crystal & space group & functional & volume [Å³ per atom] \\
\hline
triclinic niobium trisulfide & - & r2SCAN+rVV10 & 19.2 \\
Li-Zn-Ga compound LiZnGa & Pnma & r2SCAN & 14.6 \\
RbBiInF6 & F-43m & r2SCAN & 20.6 \\
Cs3LiSi4As4Te4 & R3m & r2SCAN & 49.2 \\